First-principles data

r2SCAN+rVV10 run on Cs2HgI (cesium mercury iodide) (Cmcm) finished: 5d-projected local density of states at the Fermi level per eV per mercury atom = 0.004, 5p-projected local density of states at the Fermi level per eV per iodine atom = 0.022
r2SCAN+U run on KVOF3 (Pnma) finished: mean atomic volume = 14.8 A^3/atom